DFT results

| Compound | Space group | Method | Result |
|---|---|---|---|
| Bi8 I3 Pt5 | C2/m, no. 12 | r2SCAN+rVV10 | spin polarisation of the current, negative for the minority spin 0.0 %; root-mean-square Fermi velocity 4.70 10⁵ m/s; lowest plasma frequency of any direction 1.21 eV; resistivity times mean free path 50.1 10⁻¹⁶ Ω m²; resistivity times mean free path, along the best axis 25.5 10⁻¹⁶ Ω m²; resistivity times mean free path, along the worst axis 143.3 10⁻¹⁶ Ω m² |
| Be1 Si1 Ti1 | P63/mmc, no. 194 | DFT (r2SCAN) | spin polarisation of the current, negative for the minority spin 0.0 % |
| Nb2Se | P4/nmm | DFT (r2SCAN) | spin polarisation of the current, negative for the minority spin 0.0 % |
| Ta3Ru4Rh2B6 | P1 | DFT (r2SCAN) | spin polarisation of the current, negative for the minority spin 0.0 %; lowest plasma frequency of any direction 1.32 eV; highest plasma frequency of any direction 1.83 eV; resistivity times mean free path 31.3 10⁻¹⁶ Ω m²; resistivity times mean free path, along the best axis 25.4 10⁻¹⁶ Ω m²; resistivity times mean free path, along the worst axis 42.7 10⁻¹⁶ Ω m² |
| LiPt2Ga | Fm-3m | DFT (PBE) | spin polarisation of the current, negative for the minority spin 0.0 % |
| Hg2 Y1 | P6/mmm, no. 191 | r2SCAN+rVV10 | spin polarisation of the current, negative for the minority spin 13 %; root-mean-square Fermi velocity 7.05 10⁵ m/s; lowest plasma frequency of any direction 4.53 eV; resistivity times mean free path 13.1 10⁻¹⁶ Ω m²; resistivity times mean free path, along the best axis 8.4 10⁻¹⁶ Ω m²; resistivity times mean free path, along the worst axis 18.3 10⁻¹⁶ Ω m² |
| Nb1 Sb1 Zr2 | I-42m, no. 121 | DFT (r2SCAN) | spin polarisation of the current, negative for the minority spin 0.0 %; lowest plasma frequency of any direction 1.97 eV; highest plasma frequency of any direction 2.13 eV; resistivity times mean free path 24.8 10⁻¹⁶ Ω m²; resistivity times mean free path, along the best axis 20.8 10⁻¹⁶ Ω m²; resistivity times mean free path, along the worst axis 27.4 10⁻¹⁶ Ω m² |
| Sr3Ni7Si4 | P63/mmc | r2SCAN+rVV10 | spin polarisation of the current, negative for the minority spin 0.0 %; root-mean-square Fermi velocity 5.79 10⁵ m/s; lowest plasma frequency of any direction 0.38 eV; resistivity times mean free path 11.9 10⁻¹⁶ Ω m²; resistivity times mean free path, along the best axis 7.9 10⁻¹⁶ Ω m²; highest plasma frequency of any direction 6.25 eV |
| cubic TiO | - | DFT (r2SCAN) | spin polarisation of the current, negative for the minority spin 0.0 %; lowest plasma frequency of any direction 5.64 eV; highest plasma frequency of any direction 5.64 eV; resistivity times mean free path 7.6 10⁻¹⁶ Ω m²; resistivity times mean free path, along the best axis 7.6 10⁻¹⁶ Ω m²; resistivity times mean free path, along the worst axis 7.6 10⁻¹⁶ Ω m² |
| Hg1 In1 | R-3m, no. 166 | r2SCAN+rVV10 | spin polarisation of the current, negative for the minority spin 0.0 %; root-mean-square Fermi velocity 14.29 10⁵ m/s; lowest plasma frequency of any direction 9.13 eV; resistivity times mean free path 8.4 10⁻¹⁶ Ω m²; resistivity times mean free path, along the best axis 7.8 10⁻¹⁶ Ω m²; resistivity times mean free path, along the worst axis 8.7 10⁻¹⁶ Ω m² |
| NbWO2Cl4 | P-1 | r2SCAN+rVV10 | spin polarisation of the current, negative for the minority spin 0.0 %; root-mean-square Fermi velocity 5.72 10⁵ m/s; lowest plasma frequency of any direction 0.05 eV; resistivity times mean free path 38.4 10⁻¹⁶ Ω m²; resistivity times mean free path, along the best axis 14.3 10⁻¹⁶ Ω m²; highest plasma frequency 4.67 eV |
| Ba3 N1 Pb1 | P4/mmm, no. 123 | DFT (r2SCAN) | spin polarisation of the current, negative for the minority spin -69 %; lowest plasma frequency of any direction 2.11 eV; highest plasma frequency of any direction 3.67 eV; resistivity times mean free path 30.0 10⁻¹⁶ Ω m²; resistivity times mean free path, along the best axis 18.3 10⁻¹⁶ Ω m²; resistivity times mean free path, along the worst axis 44.3 10⁻¹⁶ Ω m² |
| C1 Ta1 W2 | I4/mmm, no. 139 | DFT (r2SCAN) | spin polarisation of the current, negative for the minority spin 0.0 % |
| Ca3Tl5 | Cmcm | r2SCAN+rVV10 | spin polarisation of the current, negative for the minority spin 0.0 %; root-mean-square Fermi velocity 5.56 10⁵ m/s; lowest plasma frequency of any direction 3.31 eV; resistivity times mean free path 26.1 10⁻¹⁶ Ω m²; resistivity times mean free path, along the best axis 25.5 10⁻¹⁶ Ω m²; resistivity times mean free path, along the worst axis 27.3 10⁻¹⁶ Ω m² |
| Pt3 Ta1 | Pmmn, no. 59 | DFT (r2SCAN) | spin polarisation of the current, negative for the minority spin 0.0 %; lowest plasma frequency of any direction 2.73 eV; highest plasma frequency of any direction 4.32 eV; resistivity times mean free path 16.0 10⁻¹⁶ Ω m²; resistivity times mean free path, along the best axis 12.8 10⁻¹⁶ Ω m²; resistivity times mean free path, along the worst axis 29.5 10⁻¹⁶ Ω m² |
| Ir4 P3 Rb1 | P4/mmm, no. 123 | DFT (r2SCAN) | spin polarisation of the current, negative for the minority spin 0.0 % |
| TiTa2S6 | P-31m | DFT (r2SCAN) | spin polarisation of the current, negative for the minority spin 0.0 %; lowest plasma frequency of any direction 1.68 eV; highest plasma frequency of any direction 4.79 eV; resistivity times mean free path 16.6 10⁻¹⁶ Ω m²; resistivity times mean free path, along the best axis 11.8 10⁻¹⁶ Ω m²; resistivity times mean free path, along the worst axis 91.9 10⁻¹⁶ Ω m² |
| B4 Ru1 W1 Y2 | Pmn21, no. 31 | DFT (r2SCAN) | spin polarisation of the current, negative for the minority spin 0.0 %; lowest plasma frequency of any direction 0.86 eV; highest plasma frequency of any direction 1.14 eV; resistivity times mean free path 103.3 10⁻¹⁶ Ω m²; resistivity times mean free path, along the best axis 81.7 10⁻¹⁶ Ω m²; resistivity times mean free path, along the worst axis 124.2 10⁻¹⁶ Ω m² |
| Pb1 Pd3 S2 Tl1 | R-3m, no. 166 | DFT (r2SCAN) | spin polarisation of the current, negative for the minority spin 0.0 %; lowest plasma frequency of any direction 2.97 eV; highest plasma frequency of any direction 3.22 eV; resistivity times mean free path 20.1 10⁻¹⁶ Ω m²; resistivity times mean free path, along the best axis 19.6 10⁻¹⁶ Ω m²; resistivity times mean free path, along the worst axis 21.0 10⁻¹⁶ Ω m² |
| B2 Pd3 Sr1 | P6/mmm, no. 191 | DFT (r2SCAN) | spin polarisation of the current, negative for the minority spin 0.0 % |
| Re1 Te2 W1 | Pm, no. 6 | r2SCAN+rVV10 | spin polarisation of the current, negative for the minority spin 0.0 %; root-mean-square Fermi velocity 2.51 10⁵ m/s; lowest plasma frequency of any direction 0.48 eV; resistivity times mean free path 52.1 10⁻¹⁶ Ω m²; resistivity times mean free path, along the best axis 22.9 10⁻¹⁶ Ω m²; resistivity times mean free path, along the worst axis 249.1 10⁻¹⁶ Ω m² |
| H4 Pd1 Rh1 | P4/mmm, no. 123 | DFT (r2SCAN) | spin polarisation of the current, negative for the minority spin 0.0 % |
| ThBeGe | P63/mmc | r2SCAN+rVV10 | spin polarisation of the current, negative for the minority spin 0.0 % |
| Pd4 S1 | P-421c, no. 114 | r2SCAN+rVV10 | spin polarisation of the current, negative for the minority spin 0.0 %; root-mean-square Fermi velocity 2.89 10⁵ m/s; lowest plasma frequency of any direction 2.12 eV; resistivity times mean free path 21.5 10⁻¹⁶ Ω m²; resistivity times mean free path, along the best axis 18.3 10⁻¹⁶ Ω m²; resistivity times mean free path, along the worst axis 33.3 10⁻¹⁶ Ω m² |
| CrB-type YSi | - | DFT (r2SCAN) | spin polarisation of the current, negative for the minority spin 0.0 % |
| CuRh2Se4 | Fd-3m | DFT (r2SCAN) | spin polarisation of the current, negative for the minority spin 0.0 %; lowest plasma frequency of any direction 1.86 eV; highest plasma frequency of any direction 1.86 eV; resistivity times mean free path 28.0 10⁻¹⁶ Ω m²; resistivity times mean free path, along the best axis 28.0 10⁻¹⁶ Ω m²; resistivity times mean free path, along the worst axis 28.0 10⁻¹⁶ Ω m² |
| Hf1 Sc2 Se4 | Cmmm, no. 65 | r2SCAN+rVV10 | spin polarisation of the current, negative for the minority spin 0.0 % |
| LaYSiI2 | C2/m | r2SCAN+rVV10 | spin polarisation of the current, negative for the minority spin 0.0 %; root-mean-square Fermi velocity 2.66 10⁵ m/s; lowest plasma frequency of any direction 0.65 eV; resistivity times mean free path 51.9 10⁻¹⁶ Ω m²; resistivity times mean free path, along the best axis 23.3 10⁻¹⁶ Ω m²; resistivity times mean free path, along the worst axis 162.4 10⁻¹⁶ Ω m² |
| N1 Pt1 Sr2 | Cmcm, no. 63 | DFT (r2SCAN) | spin polarisation of the current, negative for the minority spin 0.0 %; lowest plasma frequency of any direction 0.67 eV; highest plasma frequency in r2SCAN 4.17 eV; resistivity times mean free path 35.0 10⁻¹⁶ Ω m²; resistivity times mean free path, along the best axis 12.5 10⁻¹⁶ Ω m²; resistivity times mean free path, along the worst axis 364.6 10⁻¹⁶ Ω m² |
| B3 Mo2 Nb1 Ni1 | Cmcm, no. 63 | r2SCAN+rVV10 | spin polarisation of the current, negative for the minority spin 0.0 %; root-mean-square Fermi velocity 2.87 10⁵ m/s; lowest plasma frequency of any direction 2.13 eV; resistivity times mean free path 29.8 10⁻¹⁶ Ω m²; resistivity times mean free path, along the best axis 26.5 10⁻¹⁶ Ω m²; resistivity times mean free path, along the worst axis 36.6 10⁻¹⁶ Ω m² |
| Nb2 O3 Ta1 | P4/mmm, no. 123 | DFT (r2SCAN) | spin polarisation of the current, negative for the minority spin 0.0 %; lowest plasma frequency of any direction 5.19 eV; highest plasma frequency of any direction 5.47 eV; resistivity times mean free path 11.9 10⁻¹⁶ Ω m²; resistivity times mean free path, along the best axis 11.4 10⁻¹⁶ Ω m²; resistivity times mean free path, along the worst axis 12.2 10⁻¹⁶ Ω m² |
| B2 C2 Y1 | P4/mbm, no. 127 | r2SCAN+rVV10 | spin polarisation of the current, negative for the minority spin 0.0 %; root-mean-square Fermi velocity 7.76 10⁵ m/s; lowest plasma frequency of any direction 5.23 eV; resistivity times mean free path 14.9 10⁻¹⁶ Ω m²; resistivity times mean free path, along the best axis 13.9 10⁻¹⁶ Ω m²; resistivity times mean free path, along the worst axis 15.4 10⁻¹⁶ Ω m² |